Crystal; Symmetry; Functional; Cell volume per atom [Å^3/atom]
Li2Cu3Ni3; Fmmm; r2SCAN meta-GGA; 10.9
AgTe2; C2/c; PET-OMat-S (machine-learned potential); 27.5